DFT results

TiSi2 in Cmcm, Ag migration by the vacancy mechanism, on Ti's site, paired with a vacancy of Ti, axes a < c < b by r2SCAN => QTAIM charge of Ag in the ground-state configuration -0.29 e, m_Ag, lowest-energy state 0 μB, defect-induced volume change upon relaxation, lowest-energy state 2.5 Å³, d_min(Ag-Si) in the lowest-energy configuration 2.46 Å, d_min(Ag-Ti) in the lowest-energy configuration 3.00 Å
bare Ag(111), surface Ag atom (bonded to 9 Ag, and to Cl of the adsorbate; level with the adsorbate-free surface's top heavy atom; one of 7 alike) beside the adsorbed product of the step MoCl5 → MoCl4* + Cl*, coverage 0.87 per nm² by r²SCAN on r²SCAN+rVV10 geometries (remark: may be in another magnetic state; the product may have lower forms) => Bader effective charge of silver in the ground state 0.13 e, net Bader charge of the core-ionized silver atom, core-hole charge included 0.57 e, max–min spread in initial-state Ag 3d5/2 chemical shifts among like atoms 0.14 eV